First-principles data

At the r²SCAN+rVV10 level, RbPaCl14 in P1 shows a formation energy from the elements of -1.1 eV per atom.
According to r2SCAN, ZrPdAuIn in F-43m has a formation energy from the elements of -0.6 eV per atom.
According to r²SCAN+rVV10, CuAu2AlTe4 in I-42m has a formation energy from the elements of -0.2 eV per atom.
According to r²SCAN+rVV10, C12H16CdN2O10 in P-1 has a formation energy from the elements of -0.6 eV per atom.
According to r2SCAN, ZrCuGe2 in P4/nmm has a formation energy from the elements of -0.5 eV per atom.
At the r2SCAN level, RaPuF6 in R-3m shows a formation energy from the elements of -3.9 eV per atom.
At the r2SCAN level, Zn2(BO3)Cl in R-3c shows a formation energy from the elements of -1.9 eV per atom.
According to r2SCAN, CrMnCoGa in F-43m has a formation energy from the elements of -0.2 eV per atom.
According to r²SCAN+U, Rb4BiPu3O12 in P-1 has a formation energy from the elements of -2.4 eV per atom.
According to r2SCAN, RhPd4Pt15 in P4/mmm has a formation energy from the elements of 0.0 eV per atom.
According to r2SCAN, La9ScSn2 in P4/mmm has a formation energy from the elements of -0.3 eV per atom.
According to r²SCAN+rVV10, Rb2YGaCl6 in R-3 has a formation energy from the elements of -2.2 eV per atom.
According to r2SCAN, Y4Ni2InSn4 in C2/m has a formation energy from the elements of -0.7 eV per atom.
At the r²SCAN+rVV10 level, CsCeHgS3 in Cmcm shows a formation energy from the elements of -1.5 eV per atom.
According to r²SCAN+rVV10, NaClF6 in C2/m has a formation energy from the elements of -1.2 eV per atom.
At the r2SCAN level, ZrRhCu in Imm2 shows a formation energy from the elements of -0.5 eV per atom.